At the hybrid DFT (HSE06) level, the (101) surface plane of delta′-dititanium nitride (d_slab = 14.9 Å) (remark: doubtful: it includes the strain energy of another functional's geometry) shows a surface energy per unit area of 2.7 J/m².